Computed values

Sn on Ta's site in amorphous Ni50Ta50, mean over sites; RPBE on r2SCAN geometries (remark: not checked against measurements; a learned potential made the glass; only 2 sites gave a value; sites were chosen for an easy hop of the host's atom); binding energy to a neighboring Ta vacancy (positive = attractive): 0.57 eV; jump barrier into an adjacent tantalum vacancy: 0.20 eV
substitutional B on the Ta site in amorphous Ru₃₇Ta₃₇N₂₆, mean over sites; RPBE on r2SCAN geometries (remark: not checked against measurements; a learned potential made the glass; some hops differ from the host atom's; only 1 site gave a value; sites were chosen for an easy hop of the host's atom); binding energy to a neighboring Ta vacancy (positive = attractive): 0.54 eV; activation energy offset from tantalum self-diffusion by vacancy hopping (migration energy difference minus vacancy binding energy): -1.62 eV
substitutional Zn on the Ta site in amorphous Ru₃₇Ta₃₇N₂₆, mean over sites; DFT (r2SCAN) (remark: not checked against measurements; a learned potential made the glass; only 2 sites gave a value; sites were chosen for an easy hop of the host's atom); binding energy to a neighboring Ta vacancy (positive = attractive): -0.39 eV
substitutional Hf on the Ta site in amorphous Cu₅₀Ta₅₀, mean over sites; PBEsol on r2SCAN geometries (remark: not checked against measurements; a learned potential made the glass; only 1 site gave a value; sites were chosen for an easy hop of the host's atom); binding energy to a neighboring Ta vacancy (positive = attractive): 0.69 eV; jump barrier into an adjacent tantalum vacancy: 0.12 eV
substitutional Ir on the Ta site in amorphous Ta₅₀N₃₂O₁₈, mean over sites; RPBE on r2SCAN geometries (remark: not checked against measurements; a learned potential made the glass; only 2 sites gave a value; sites were chosen for an easy hop of the host's atom); binding energy to a neighboring Ta vacancy (positive = attractive): -0.15 eV
substitutional Be on the Ta site in amorphous Ta₄N, mean over sites; DFT (r2SCAN) (remark: not checked against measurements; a learned potential made the glass; some hops differ from the host atom's; sites were chosen for an easy hop of the host's atom); binding energy to a neighboring Ta vacancy (positive = attractive): -0.17 eV; activation energy offset from tantalum self-diffusion by vacancy hopping (migration energy difference minus vacancy binding energy): 0.11 eV
substitutional V on the Ta site in amorphous Ni₅₀Ta₅₀, mean over sites; RPBE on r2SCAN geometries (remark: not checked against measurements; a learned potential made the glass; only 2 sites gave a value; sites were chosen for an easy hop of the host's atom); binding energy to a neighboring Ta vacancy (positive = attractive): -0.35 eV; jump barrier into an adjacent tantalum vacancy: 0.28 eV
substitutional In on the Ta site in amorphous Ta₇₅Si₂₅, mean over sites; RPBE on r2SCAN geometries (remark: not checked against measurements; a learned potential made the glass; only 2 sites gave a value; sites were chosen for an easy hop of the host's atom); binding energy to a neighboring Ta vacancy (positive = attractive): 0.35 eV
Ag on Ta's site in amorphous TaC, mean over sites; PBEsol on r2SCAN geometries (remark: not checked against measurements; a learned potential made the glass; some hops differ from the host atom's; only 2 sites gave a value; sites were chosen for an easy hop of the host's atom); binding energy to a neighboring Ta vacancy (positive = attractive): 0.04 eV
substitutional Ga on the Ta site in amorphous Cu₅₀Ta₅₀, mean over sites; PBEsol on r2SCAN geometries (remark: not checked against measurements; a learned potential made the glass; only 2 sites gave a value; sites were chosen for an easy hop of the host's atom); binding energy to a neighboring Ta vacancy (positive = attractive): -0.05 eV; jump barrier into an adjacent tantalum vacancy: 0.22 eV
substitutional Hf on the Ta site in amorphous Ta₅₀Si₂₀N₃₀, mean over sites; DFT (r2SCAN) (remark: not checked against measurements; a learned potential made the glass; sites were chosen for an easy hop of the host's atom); binding energy to a neighboring Ta vacancy (positive = attractive): 0.27 eV; jump barrier into an adjacent tantalum vacancy: 1.53 eV; activation energy offset from tantalum self-diffusion by vacancy hopping (migration energy difference minus vacancy binding energy): -0.67 eV